With PBEsol+D3, we obtain for Ba3SrO8 [Immm, no. 71] (remark: doubtful: it includes the strain energy of another functional's geometry) a ΔH_mix relative to BaO2 (I4/mmm) and SrO2 (I4/mmm) of 13.53 meV/atom.
Calculations on BaSr3O8 [Immm] with SevenNet-l3i5+D3(BJ) (machine-learned potential) (remark: doubtful: the cell and its end members may not have kept one structure) yield a ΔH_mix relative to BaO2 (I4/mmm) and SrO2 (I4/mmm) of 14.87 meV/atom.